Calculated properties

We ran r²SCAN molecular dynamics on the recoil ejection of TiH from the surface of (100) surface of TiN, initially bare, with 1.4 hydrogen atoms added per square nanometer (kick along the outward normal to the group TiH as a whole, which has 5 Ti-N bonds to the surface and whose Ti lies 1.75 Å below the highest atom, 0.71 nm² cell at 0 K, one trajectory after a recoil of 8.95 eV) and found that its TiH restoring force (t = 8.8 fs) is 2.90 eV/Å, its TiH restoring force (t = 19.3 fs) is 4.37 eV/Å, its TiH restoring force (t = 29.8 fs) is 4.06 eV/Å, its TiH restoring force (t = 43.3 fs) is 3.04 eV/Å, its TiH restoring force (t = 62.8 fs) is 1.19 eV/Å and its TiH restoring force (t = 88.3 fs) is 0.83 eV/Å.